Computed values

gas-phase dissociative ionization e⁻ + Ga(OH)(Me-amd)2 → Ga(OH)(Me-amd) + Me-amd⁺ (rearranged) + 2 e⁻, Me-amd: N,N'-dimethylacetamidinato by B2GP-PLYP-D3(BJ)//ωB97X-D3(BJ) (remark: not checked against measurements) -> 0 K thermochemical limit for the reaction 11.99 eV
Ni (Fm-3m), substrate-free layer, 1.21 nm thick, parallel to the (100) plane, 7-layer slab by r²SCAN on rescaled PBEsol geometries (remark: not checked against measurements) -> E − E_bulk per atom at 0 K 0.273 eV atom⁻¹, excess energy normalized by the nominal surface area at 0 K 2.53 J m-2
an extra K atom in amorphous Hf41Si11N48, relaxed from the largest voids, mean over sites by r²SCAN (remark: this method missed its lab check; a learned potential made the glass; other atoms move most in some hops; single hops understate the barrier to diffusion) -> lowest single-hop migration barrier 1.07 eV, E_sol at the TS of the minimum-barrier hop (vs. bulk K) 2.65 eV
Nb(CH3) adsorbed on Si-terminated NbSi2(10-12) precovered with 9.8 Si per nm², 1.53 nm² cell by RPBE//rev-vdW-DF2 (remark: the same calculation in rev-vdW-DF2 missed its lab check on clean surfaces) -> E_form (ref. Nb(s), CH4(g), H2(g)) -0.21 eV, ΔΔE_ads vs. clean surface (positive = weaker binding) -0.56 eV
amorphous Ga-Zn mixed oxide with a molar Ga-to-Zn ratio of 1:1, O atom (neighbours Ga at 1.86 Å (which has 5 O), Ga at 1.88 Å (5 O), Zn at 1.94 Å (4 O), Zn at 2.45 Å (4 O); 2.51 Å from the defect) at interstitial H (charge -1; as H on metal; nearest metals Zn at 1.7 Å, Ga at 1.8 Å, Zn at 3.1 Å, Zn at 3.2 Å and Ga at 3.2 Å) by HSE06 ΔSCF on r²SCAN geometries (remark: not checked against measurements; a learned potential made the glass; usually not the lowest form at this charge; without the cell's charged background, about 0.2 eV higher per unit of positive charge) -> O 1s core-level shift (CLS) from the mean O binding energy in the pristine film -0.84 eV
near-interface H interstitial at coherently strained Al0.5Ga0.5N on GaN(0001), GaN side of interface 2, 5.1 Å in, N face (000-1) against Al0.5Ga0.5N, bonds to 1 N when q = +1, to 3 Ga when q = -1 by HISS (remark: one site in one model; its depth differs with its charge; the same calculation in HSE06 missed its lab check) -> effective correlation energy U for defect charge q = 0 -1.99 eV
cubic InP (F-43m), C_i diffusion, path: the lowest for long-range travel, charge +2 by HSE06 (remark: a rival form or path lies close; the same calculation in r2SCAN missed its lab check) -> activation volume for migration (positive when the barrier increases with pressure) -2.3 Å^3, dE_m/dε for in-plane biaxial strain, (001) plane (ε > 0 in tension, min. over orientations) -41 meV/%, rate of change of the diffusion barrier with equibiaxial tensile strain in the (001) plane, highest value over orientations 108 meV/%, lowest (signed) strain coefficient of the migration energy among orientations, under uniaxial tension along [110] -42 meV/%, largest (most positive) strain coefficient of the migration energy among orientations, under uniaxial tension along [110] 92 meV/%
interstitial H near the a-HfO2/a-Al2O3 interface, 1.9 Å deep in the amorphous Al2O3 measured from interface #1, number of bonds: 1 to O for charge +1 e, 2 to Al for charge -1 e by HISS (remark: one site in one model; a metastable level in HSE06; the H stays a proton, with its electrons on the stack's own atoms; the same calculation in HSE06 missed its lab check) -> (+1/0) charge transition level above the VBM of amorphous HfO2 6.06 eV
non-crystalline In–Ga–Zn oxide with [In]:[Ga]:[Zn] = 4:1:1, O atom (bonded to 3 In; 2.73 Å from the defect) at an O vacancy (charge 0; the missing O was bonded to 4 In; nearest metals In at 1.8 Å, In at 2.0 Å, In at 2.4 Å, In at 2.7 Å and In at 3.6 Å) by LAK on r²SCAN geometries (remark: such values missed their lab check; a learned potential made the glass; it may ionize in a larger cell) -> ¹⁷O quadrupolar coupling constant C_Q 4.58 MHz
the aqueous conversion of [Mo(C4H4O6)(H2O)3]⁺ (octahedral, quartet, ligand bound by 1 alcohol OH and 2 carboxyl O, protonated at alcohol O and coordinated alcohol O) to [Mo(C4H5O6)(OH)(H2O)4]⁺ (octahedral, quartet, ligand bound by 1 carboxyl O, protonated at alcohol O ×2 and carboxyl O), balanced by liquid water; ligand, in any protonation state: L-tartrate by ωB97M-V/SMD//B3LYP-D4 with no outer waters (remark: not checked against measurements) -> Gibbs energy change under standard-state conditions at 25 °C 29.6 kJ mol⁻¹
surface reaction Hf(NH)Br3_ads → HfNBr3_ads + H_ads on HfN(100), Hf/N termination by rev-vdW-DF2 (remark: this method missed its lab check) -> forward activation barrier from the adsorbed reactant 1.80 eV
BP (F-43m) with Be on 1.56% of the B sites (6.7×10²⁰ cm⁻³), periodic array of neutral dopants, at the undoped r2SCAN lattice, no spin-orbit coupling by TASK on r²SCAN geometries (remark: the same calculation in HSE06 missed its lab check) -> optical effective mass of the undoped host at the same hole concentration in the rigid-band approximation 0.354 m_e, unscreened plasma frequency ħω_p (rigid-band model of the undoped host, same hole density) 1.62 eV
surface reaction RuH(PF3)_ads → Ru(PF3)_ads + H_ads on RuAl(110), Al/Ru termination by harmonic transition-state theory on rev-vdW-DF2 (remark: this method missed its lab check on barriers; a ligand is bound by another atom than usual; the barrier may be far too high, as the path may not begin at the reactant's lowest pose) -> log10 of the rate constant of the forward reaction in s⁻¹ at 200 °C 8.2, log10 of the rate constant of the forward reaction in s⁻¹ at 300 °C 9.2, log10 of the rate constant of the forward reaction in s⁻¹ at 400 °C 9.9
AlCl3 adsorbed on Rh(100) by optB88-vdW//rev-vdW-DF2 (remark: the same calculation in rev-vdW-DF2 missed its lab check on binding energies) -> harmonic-oscillator adsorption free energy at 10 Pa, 200 °C -1.15 eV, harmonic-oscillator adsorption free energy at 10 Pa, 300 °C -0.91 eV, harmonic-oscillator adsorption free energy at 10 Pa, 400 °C -0.66 eV
clean InAs(110) surface, etch step *AsH + HF(g) → F (on 1 In) + *AsH-H (HF splitting its H-F bond; once the site has reacted with 1 HF), A_cell = 1.57 nm² by HSE06-D3(BJ)//r²SCAN+rVV10 (remark: not checked against measurements; a higher saddle may lie on the way; the saddle covers only a later part of the step) -> barrier height ΔE‡ above the adsorbed pre-reaction complex 1.32 eV, ΔE‡ measured from the separated reactants 0.24 eV
AsH3 + clean bixbyite In2O3(111) system, molecular adsorption, coverage 0.56 nm⁻² by RPBE-D3//r²SCAN+rVV10 (remark: not checked against measurements; at best metastable, as a reacted form is lower in r2SCAN+rVV10) -> E_slab+ads − E_slab − E_ads,free -0.49 eV
zircon-type ZrSiO4, W_Si center, each chemical potential set to the energy per atom of the pure element by HSE06 (remark: a hybrid suits this metal reservoir poorly; not checked against measurements) -> formation energy with the Fermi level at midgap 4.88 eV, favored charge state for the Fermi level at the gap center 2 e, energy of formation for net charge +2 with the electron chemical potential at the VBM -1.57 eV, energy of formation for net charge +1 with the electron chemical potential at the VBM 1.89 eV, energy of formation for net charge 0 with the electron chemical potential at the VBM 6.25 eV, energy of formation for net charge -1 with the electron chemical potential at the VBM 11.69 eV
gaseous Mo(CO)4(NH3), name: amminetetracarbonylmolybdenum by G0W0@ωB97X-D3(BJ)//ωB97X-D3(BJ) (remark: not checked against measurements) -> binding energy of occupied level 1, counted from the highest, with levels of like energy grouped 7.4 eV, binding energy of occupied level 2, counted from the highest, with levels of like energy grouped 7.7 eV, binding energy of occupied level 3, counted from the highest, with levels of like energy grouped 13.0 eV, binding energy of occupied level 4, counted from the highest, with levels of like energy grouped 13.1 eV, binding energy of occupied level 5, counted from the highest, with levels of like energy grouped 13.8 eV, binding energy of occupied level 6, counted from the highest, with levels of like energy grouped 14.2 eV
2H-WSe2 (P6_3/mmc), N_Se center, net magnetization 1 μB (q = 0), 0 μB (q = -1) by HISS (remark: from an extrapolated curve; such barriers missed their lab check, and real ones can be far lower) -> hole capture barrier Eb (classical, CCD, initial charge state q = -1) 0.95 eV
PtAl2 (Fm-3m), vacancy-assisted Zn migration, on the Al sublattice, in a pair with one Al vacancy by r²SCAN (remark: not checked against measurements; activation energies built on it missed their lab check) -> migration barrier in all three dimensions 1.01 eV, E_saddle,max (solute hops) − E_min (solute–vacancy pair) 0.68 eV
short-circuited Pt(111)/wurtzite AlN(0001)/Pt(111) capacitor, 8 cation planes thick, fcc Pt strained to fit the film, single domain, with 1/3 O added for each outermost cation at its top interface, polarized toward the top interface by r²SCAN+rVV10 (remark: not checked against measurements; an electrode reconstructed; an interface reacted) -> through-thickness electric field in the film (positive along P, negative against it) -7.5 MV/cm
H interstitial in amorphous In-Si-Zn-O (In:Si:Zn = 3:1:2), model 6 (145 atoms/cell) by HSE06 (relaxed in HSE06) (remark: a learned potential made the glass; the activation energy is too high, to judge by measurements on In-Ga-Zn oxides) -> activation energy for long-range migration out of the deepest trap site, charge +1 1.15 eV
zinc-blende GaP (F-43m), Ir_Ga center, total spin moment of 0 μB in the 0 charge state and 1 μB in the -1 charge state, with a metastable structure in the -1 charge state by DD-r²SCAN (remark: the spin is unsure; a lower electronic state was found; such values missed their lab check) -> classical (Franck-Condon) emission energy for radiative electron capture at charge 0 0.93 eV, E_opt (vertical), electron photoionization to the conduction band from charge -1 1.35 eV, vertical transition energy for radiative hole capture, initial charge state -1 1.01 eV, vertical hole photoionization energy of the defect in charge state 0 1.42 eV
otherwise bare AlN(0001) with a 2x2 array of Al adatoms, neutral As atom on N's site, A_cell = 1.00 nm² by r²SCAN+rVV10 -> Hirshfeld charge of the As atom (in the sixth atomic layer) -0.19 e
gaseous MoO2Cl(NH2), name: amidochlorodioxomolybdenum by G0W0@ωB97X-D3(BJ)//ωB97X-D3(BJ) (remark: not checked against measurements) -> binding energy of occupied level 7, counted from the highest, with levels of like energy grouped 14.0 eV, binding energy of occupied level 8, counted from the highest, with levels of like energy grouped 14.1 eV, binding energy of occupied level 9, counted from the highest, with levels of like energy grouped 14.6 eV, binding energy of occupied level 10, counted from the highest, with levels of like energy grouped 14.8 eV, binding energy of occupied level 11, counted from the highest, with levels of like energy grouped 15.8 eV, binding energy of occupied level 12, counted from the highest, with levels of like energy grouped 18.1 eV
the aqueous cleavage of the Si-O bond of Si(OH)3-OC(O)CH3 (a cluster model of deposited SiO2) by HF with H3O⁺, 3 further explicit waters, etchant at 1 mol/L, its parts already together, associative path by LC-ωPBE-D3(BJ)/SMD//B3LYP-D4 (remark: this method missed its lab check) -> ΔG‡(25 °C, largest rise from reactants or any earlier minimum) 52.2 kJ mol⁻¹, log10 of the reaction rate per bond in 1/s from the Eyring equation at 25 °C with the preassociated etchant complex at 1 M 3.6
OH-terminated amorphous Al2O3 (7.2 OH nm⁻²), Ru atom (in a molecule with no bond to the surface; bonded to 10 C) of intact adsorbed (benzene)(1,3-cyclohexadiene)ruthenium, adsorption density 0.90 nm⁻² by HSE06 ΔSCF on r²SCAN+rVV10 geometries (remark: not checked against measurements; one small patch, and a learned potential made the glass; the surface is metastable, as it has a lower form; less sure for a transition metal in a compound) -> core-level Ru 3d5/2 binding-energy shift (relative to Ru bonded to 10 C in gaseous Ru(C6H6)(chd)) -0.52 eV
amorphous In-Zn mixed oxide with a molar In-to-Zn ratio of 5:1, In atom (bonded to 6 O at 2.04 to 2.39 Å), defect-free quenched configuration #5 by r²SCAN (remark: such values missed their lab check, which had only other elements; a learned potential made the glass) -> ¹¹⁵In NQCC (C_Q) -324 MHz, electric-field-gradient (EFG) asymmetry η 0.58
the reaction CoCl2* → CoCl* + Cl* on Co/Si-terminated CoSi(100) precovered with 6.8 CH3 per nm², 1.17 nm² cell by harmonic transition-state theory on rev-vdW-DF2 (remark: this method missed its lab check on clean surfaces' barriers; the layer rearranges into a higher form than its reference, and a lower one may exist; the barrier may be too high, as the path starts above the reactants' lowest state) -> log10 of the rate constant of the forward reaction in s⁻¹ at 200 °C 5.5, log10 of the rate constant of the forward reaction in s⁻¹ at 300 °C 6.9, log10 of the rate constant of the forward reaction in s⁻¹ at 400 °C 7.8, log10 of the backward rate constant in site⁻¹ s⁻¹ at 300 °C and unit coverages 4.9
two H trapped at one O vacancy in amorphous In–Ga–Zn–O with an In:Ga:Zn cation ratio of 3:1:2, average over sites by HSE06 + transition-state theory with r²SCAN prefactors (remark: a learned potential made the glass; not checked against measurements) -> common logarithm of the jump frequency in s⁻¹ for the lowest-barrier H migration step among metal cations, charge state 0, at 100 °C 3.8, common logarithm of the jump frequency in s⁻¹ for the lowest-barrier H migration step among metal cations, charge state 0, at 250 °C 6.2, common logarithm of the jump frequency in s⁻¹ for the lowest-barrier H migration step among metal cations, charge state 0, at 400 °C 7.5
O diffusion along the coincidence interface of Rh(111) with β-Si3N4(0001), matched at 25:3 surface cells, rotated by 30°, Si3N4 strained by 2% and 2% by RPBE (remark: the same calculation in r2SCAN missed its lab check; an idealized interface) -> substitutional oxygen energy relative to the most stable oxygen state there 0.00 eV
gaseous AlMe2(NiPr2), name: (diisopropylamido)dimethylaluminium by binary-encounter-Bethe (BEB) theory on G0W0 levels//ωB97X-D3(BJ) (remark: not checked against measurements) -> total electron-impact ionization cross section at 70 eV 30.2 Å², total electron-impact ionization cross section at 100 eV 29.0 Å², total electron-impact ionization cross section at 200 eV 22.6 Å², total electron-impact ionization cross section at 500 eV 13.0 Å², total electron-impact ionization cross section at 1000 eV 7.85 Å²